The (001) facet of Nb₈Fe intermetallic [Fmmm, orthorhombic] (13.6 Å thick layer) was studied in PBEsol, where its density of states within about 0.2 eV of the Fermi level equals 1.111 states/eV per atom. CaNi₂SiAs [I4mm, tetragonal] was studied in r2SCAN-L, where its density of states within about 0.2 eV of the Fermi level equals 0.631 states/eV per atom. A neutral Te self-interstitial in HfTi₄Se₈Te₂ [P-3m1, trigonal] (45-atom cell, μi = μi(pure element)) was studied in rev-vdW-DF2 (remark: doubtful: it includes the strain energy of another functional's geometry), where its formation energy equals 2.59 eV. Within HSE06, Fe substituting for Mn in Mg3MnO4 [Cmmm] (1 in 8) is found to have a calculated widest gap near the Fermi level of 3.490 eV, a calculated gap between filled and empty levels of 3.490 eV, a net spin moment of the cell of 1 μB and a largest spin moment on one atom of 4.394 μB. Within LDA, V2GaC [P63/mmc] is found to have a density of states within about 0.4 eV of the Fermi level of 0.543 states/eV per atom. A Sb dopant on a Sn site (site 2 of 4) in ZrMn₆AlSn₅ intermetallic [P-6m2, hexagonal] (20% Sb substitution) was studied in AM05, where its net spin moment of the cell equals 12.59 μB and its largest spin moment on one atom equals 2.205 μB. A neutral N interstitial in HfTa3Nb2N6 [P3m1] (48-atom cell) was studied in r2SCAN, where its density of states within about 0.4 eV of the Fermi level equals 0.213 states/eV per atom. Within r2SCAN+D3(BJ), a sheet of Hf2VSe3Te3 [Cm] (2 layers) is found to have a mean distance to the nearest neighbour of 2.671 Å, a height between the outermost atoms of 10.27 Å and a mean spacing of the layers of 6.654 Å. Within r2SCAN, a neutral Ag-on-Cu antisite (site 2 of 3) in AgCu3Zn4 [P4/mmm] (32-atom cell) is found to have a mean outward shift of the defect site's first shell of neighbours of 0.050 Å and a largest shift of a host atom of 0.058 Å. In substituting for Bi (5-fold site) in BaAg2Bi2 [Cmme] (1 in 12) was studied in PBEsol (remark: doubtful: the k-mesh, or the interpolation on it, may be too coarse), where its lattice constant a equals 6.896 Å and its lattice constant b equals 6.939 Å. A Si dopant on a C site in lutetium thallium carbide Lu₃TlC [Pm-3m, cubic] (substitution level 1/8) was studied in r2SCAN (remark: doubtful), where its density of states within about 0.4 eV of the Fermi level equals 0.200 states/eV per atom. The (100) facet of tantalum cobalt silicide Ta₄CoSi [I422, tetragonal] (6.1 Å thick layer) was studied in HISS+SOC, where its density of states within about 0.2 eV of the Fermi level equals 0.672 states/eV per atom. Within PET-MAD-S 1.6 (machine-learned potential), the calcium yttrium telluride CaY₂Te₃ [Immm, orthorhombic] is found to have a bulk modulus of 51 GPa. the cesium rubidium scandium fluoride Cs₂RbScF₆ [Fm-3m, cubic] was studied in HSE06, where its calculated smallest direct gap equals 8.651 eV. Ga substituting for Cd in CdHg2ZnS4 [P3m1] (1 in 4) was studied in r2SCAN, where its lattice constant a equals 4.068 Å, its lattice constant c equals 13.47 Å, its mean distance from the doped site to its 4 nearest neighbours equals 2.332 Å and its change in volume per atom equals -0.202 %. L12 VRh₃ (111) (4.3 Å thick layer) was studied in r2SCAN, where its mean distance to the nearest neighbour equals 2.437 Å, its distance between the film's outermost nuclei equals 2.104 Å and its shortest distance between two atoms equals 2.437 Å.